DFT results

a single Cu adatom on Ta(110) with Bi in a quarter of its top layer was studied in r2SCAN+rVV10 (remark: the adatom is metastable, as it's lower once it enters or rearranges the surface; probably depends on the cell's size; the added element's arrangement is assumed), where its adatom–Ta bond length (shortest) at the most stable site equals 2.56 angstrom, its adatom height at the lowest-energy site, relative to the outermost atom of the clean surface equals 1.01 angstrom, its Bader charge at the most stable site equals -0.42 e and its adatom spin moment magnitude (Hirshfeld) at the preferred adsorption site equals 0.00 μB.